Within DFT (r2SCAN), rhombohedral Sr2Y2Cu5Si (R3m) is found to have a crystallographic density Dx of 5.01 g/cm3, an energy relative to competing phases of 20 meV/atom, a cohesive energy Ec of 3.90 eV atom⁻¹ and an electronic density of states at the Fermi level N(EF) of 0.67 per eV per atom.